DFT results

Within PBEsol+D3, neutral interstitial selenium in Zn₂Cd₄S₃Se₃ [No. 156] (36-atom cell, from the pure elements) (remark: doubtful: it includes the strain energy of another functional's geometry) is found to have a defect formation enthalpy ΔHf of 0.7 eV.
The (11-20) surface of NaBiS2 [R-3m] (8.1 Å film) was studied in PBE+D3(BJ) (remark: doubtful: it includes the strain energy of another functional's geometry), where its surface formation energy equals 0.7 J/m^2.
The (110) surface of AgY [Pm-3m] (10.1 Å film) was studied in DFT (PBEsol), where its surface formation energy equals 1.1 J/m^2.
a Pb₃S₂Se(001) slab [No. 71] (12.7 Å film) was studied in DFT (LDA), where its calculated VBM–CBM gap equals 0.9 eV.
Within DFT (PBE), the (110) surface of RuNiAl2 [P4/mmm] (6.3 Å film) is found to have a DOS within ~0.2 eV of EF of 0.505 states/eV per atom.
a ScCuSe₂(110) slab [No. 122] (8.0 Å film) was studied in DFT (PBE) (remark: doubtful: it includes the strain energy of another functional's geometry), where its surface formation energy equals 0.3 J/m^2.
A two-dimensional crystal of 3R-molybdenum ditelluride (1 layer) was studied in DFT (LDA) (remark: doubtful: it includes the strain energy of another functional's geometry), where its ΔEf equals -0.1 eV per atom.
ordered Sn₀.₂₅Ge₀.₂₅Si₀.₅O₂ [No. 6] was studied in MACE-MPA-0 (machine-learned potential), where its cell volume per atom equals 10 Å3/atom.
Within r2SCAN+rVV10, neutral tellurium on the bismuth site in Bi₂Pb₂Te₅ [No. 164] (36-atom cell, from the pure elements) is found to have a defect formation enthalpy ΔHf of 1.1 eV.
Within DFT (LDA), ordered Zr₁.₅Ti₀.₅N [No. 38] is found to have a DOS within ~0.2 eV of EF of 0.532 states/eV per atom.
Within PBE+D3, a two-dimensional crystal of ordered GaTe₀.₅S₀.₅ (remark: doubtful) is found to have an E_vac − E_VBM of 4.8 eV.
Antimony substituting for tin in ordered Sn₀.₁Si₀.₉ [No. 160] (1 in 4) was studied in DFT (PBEsol), where its substitution energy E_sub equals 0.3 eV.